Computed values

Formula, Space group, Case, Method, Remark, Result
HfZrSe3Te, "P3m1, no. 156", "ε_biax = +2% in the (0001) plane, all other strains zero", r²SCAN+rVV10, -, energy relative to the unstrained structure 8.216 meV per atom; avg. in-plane stress (+ = tension) 2.365 GPa
Mg2AgGaTe4, I-42m, +3% uniaxial strain along [001], PET-OMAD-S (machine-learned potential), -, energy relative to the unstrained structure 2.521 meV per atom; uniaxial stress (tension positive) 0.864 GPa
Na2Bi2O2SSe, "P4mm, no. 99", "uniaxial strain ∥ [001]: +1.5%, transverse dimensions constant", DFT-LDA, -, energy relative to the unstrained structure 1.197 meV per atom; uniaxial stress (tension positive) 1.351 GPa
CaSn2S3, "I4/mmm, no. 139", uniaxially strained by +1% along [100], hybrid DFT (HSE06), -, energy relative to the unstrained structure 0.595 meV per atom; uniaxial stress (tension positive) 0.784 GPa
Al4N3P, "P-43m, no. 215", +1.5% biaxial strain parallel to (001), DFT-LDA, -, energy relative to the unstrained structure 3.562 meV per atom; avg. in-plane stress (+ = tension) 3.165 GPa
AgHg2GaTe4, "I-42m, no. 121", -2.4% biaxial strain parallel to (001), BEEF-vdW, -, energy relative to the unstrained structure 4.385 meV per atom; avg. in-plane stress (+ = tension) -0.849 GPa
RuIn3, "P4_2/mnm, no. 136", uniaxially strained by +2.4% along [110], rMS-RPBEl, -, energy relative to the unstrained structure 4.707 meV per atom; uniaxial stress (tension positive) 2.933 GPa
Hf4TiS6Se4, "P3m1, no. 156", uniaxially strained by -1% along [1-100], r²SCAN+D3(BJ), -, energy relative to the unstrained structure 0.958 meV per atom; uniaxial stress (tension positive) -1.345 GPa
ScIn2GaN4, "C2/m, no. 12", -1.5% biaxial strain parallel to (010), DFT (r2SCAN), -, energy relative to the unstrained structure 6.779 meV per atom; avg. in-plane stress (+ = tension) -6.421 GPa
cubic perovskite CsYbCl3, Pm-3m, "+2.4% uniaxial strain along [110], other dimensions held", MACE-MPA-0 (machine-learned potential), -, energy relative to the unstrained structure 2.454 meV per atom; uniaxial stress (tension positive) 0.993 GPa
NaScPb2O6, "R3, no. 146", +0.5% biaxial strain parallel to (10-10), MACE-MPA-0 (machine-learned potential), -, energy relative to the unstrained structure 0.340 meV per atom; avg. in-plane stress (+ = tension) 0.783 GPa
Ba3Au2Zn2As4, "P-3m1, no. 164", uniaxially strained by +1.5% along [1-100], DFT (PBEsol), -, energy relative to the unstrained structure 1.452 meV per atom; uniaxial stress (tension positive) 1.316 GPa
Mg2GeO4, Imma, -1% uniaxial strain along [001], r²SCAN+D3(BJ), -, energy relative to the unstrained structure 0.630 meV per atom; uniaxial stress (tension positive) -1.999 GPa
In2TeS4, C2/m, -0.75% biaxial strain in the (001) plane, rVV10, -, energy relative to the unstrained structure 0.439 meV per atom; avg. in-plane stress (+ = tension) -0.355 GPa
NaCl-type InSe, -, +0.75% biaxial strain parallel to (001), PET-OMAD-S (machine-learned potential), -, energy relative to the unstrained structure 0.806 meV per atom; avg. in-plane stress (+ = tension) 0.678 GPa
InNbO4, "Pnc2, no. 30", "ε_biax = +2.4% in the (001) plane, all other strains zero", DFT (r2SCAN), -, energy relative to the unstrained structure 17.45 meV per atom; avg. in-plane stress (+ = tension) 9.087 GPa
Ga2TeS, P-3m1, +4.5% shear strain between [1-100] and [0001], rVV10, -, energy relative to the unstrained structure 1.529 meV per atom; stress in shear 0.292 GPa
GaAl2PAs2, I-4m2, +3.6% biaxial strain in the (001) plane, DFT (PBEsol), -, energy relative to the unstrained structure 18.81 meV per atom; avg. in-plane stress (+ = tension) 3.722 GPa
2H-Ge, -, uniaxially strained by +2% along [1-100], DFT (PBEsol), -, energy relative to the unstrained structure 3.302 meV per atom; uniaxial stress (tension positive) 2.313 GPa
ZrSn2S4Se2, "Cm, no. 8", -0.75% biaxial strain parallel to (010), DFT-LDA, -, energy relative to the unstrained structure 0.636 meV per atom; avg. in-plane stress (+ = tension) -0.619 GPa
KAgC2, "P4/mmm, no. 123", "ε_biax = -2.25% in the (110) plane, all other strains zero", DFT-LDA, -, energy relative to the unstrained structure 16.15 meV per atom; avg. in-plane stress (+ = tension) -5.428 GPa
wurtzite BeS, -, "ε_biax = +2% in the (0001) plane, all other strains zero", AM05, -, energy relative to the unstrained structure 8.095 meV per atom; avg. in-plane stress (+ = tension) 4.412 GPa
NaIn3P2Te2, P-4m2, -3% biaxial strain in the (001) plane, DFT-LDA, -, energy relative to the unstrained structure 11.24 meV per atom; avg. in-plane stress (+ = tension) -2.068 GPa
epsilon-Cu3Sn, "Pmmn, no. 59", +0.8% biaxial strain parallel to (001), SevenNet-l3i5 (machine-learned potential), -, energy relative to the unstrained structure 0.526 meV per atom; avg. in-plane stress (+ = tension) 0.719 GPa
wurtzite GaAs, "P6_3mc, no. 186", -0.5% biaxial strain parallel to (11-20), DFT (PBEsol), -, energy relative to the unstrained structure 0.630 meV per atom; avg. in-plane stress (+ = tension) -0.763 GPa
Sr2TaNO3, "Cmcm, no. 63", -2.4% biaxial strain parallel to (010), DFT (r2SCAN), doubtful: two programs disagree under PBEsol, energy relative to the unstrained structure 15.16 meV per atom
Mg2C, "Fm-3m, no. 225", +2.25% biaxial strain parallel to (110), DFT (r2SCAN), -, energy relative to the unstrained structure 9.253 meV per atom; avg. in-plane stress (+ = tension) 4.736 GPa
Ba3Sb2O8, "R-3m, no. 166", +1.2% biaxial strain parallel to (0001), r²SCAN+rVV10, -, energy relative to the unstrained structure 1.670 meV per atom; avg. in-plane stress (+ = tension) 1.265 GPa
Zn2SeTe, "P-4m2, no. 115", "uniaxial strain ∥ [001]: +1.5%, transverse dimensions constant", DFT-LDA, -, energy relative to the unstrained structure 1.038 meV per atom; uniaxial stress (tension positive) 1.266 GPa
CrB-type YGe, Cmcm, -3.6% uniaxial strain along [100], AM05, doubtful, energy relative to the unstrained structure 11.17 meV per atom
YZrF6, "Fm-3m, no. 225", uniaxially strained by +0.5% along [110], PET-OMAD-S (machine-learned potential), -, energy relative to the unstrained structure 0.048 meV per atom; uniaxial stress (tension positive) 0.126 GPa
chalcopyrite CuInS2, "I-42d, no. 122", -1.5% biaxial strain parallel to (001), vdW-DF-cx, -, energy relative to the unstrained structure 2.127 meV per atom; avg. in-plane stress (+ = tension) -1.082 GPa